First-principles data

crystal; symmetry; method; remark; heat of formation [eV per atom]; observed
Au2Zn; Cmc21; rVV10; -; -0.13; -
Mo2W2Ge3Si5; P4mm; LDA; -; -0.35; -
IrPdGe; P-62m; r²SCAN; -; -0.26; -
Ga2Te5; I4/m; r²SCAN; -; -0.30; -
ZnCu2GeTeSe3; P1; SevenNet-l3i5 (machine-learned potential); -; -0.32; -
Zn4AlGa3P4O4; P1; MACE-MPA-0 (machine-learned potential); -; -0.99; -
Cu3NaSe2; P-3m1; HSE06; -; -0.49; -
Sn3Mg4GeSb8; P1; LDA; doubtful: it includes the strain energy of another functional's geometry; -0.06; -
ZnMg2BeTe4; P-42m; r²SCAN; -; -0.74; -
TaNaN2; I-42d; GGA-PBEsol; -; -0.95; -
Cd3ZnAs4P4; P1; GGA-PBEsol; -; -0.06; -
Al2LiTi3; Cmmm; LDA; -; -0.16; -
Al2CaAs2; R-3m; GGA-PBEsol; -; -0.66; -
ordered WSi0.5Ge0.5; Cmmm; rSCAN; -; 0.41; -
ordered Sn0.5Ge0.25Si0.25; P-4m2; MACE-MPA-0 (machine-learned potential); -; 0.08; -
GaNiMn; I4mm; r²SCAN; doubtful; -0.27; -
Ni3Si; I4/mmm; AM05; -; -0.52; Ni3Si (Pm-3m): formation enthalpy = -149 kJ/mol (298 K)
Mo2S2SeTe; Cm; SG4; doubtful: it includes the strain energy of another functional's geometry; -0.71; -
Al3B2As4Sb; R3m; LDA; doubtful: it includes the strain energy of another functional's geometry; 0.06; -
ordered In0.4Ga0.6N; Imm2; LAK; doubtful: it includes the strain energy of another functional's geometry; -0.43; -
Al3InAs3Sb; P3m1; PET-OMat-S (machine-learned potential); -; -0.30; -
Ga2Ir3B; Pmm2; r²SCAN; -; -0.37; -
Al3GaN2P2; P3m1; vdW-DF-cx; doubtful: it includes the strain energy of another functional's geometry; -0.61; -
AlLuSi2; P-3m1; MS2; doubtful: it includes the strain energy of another functional's geometry; -0.31; -